DFT results

compound; space group; functional; calculated minimum direct energy gap [eV]
Li4GeO4; P-1; HSE06; 6.00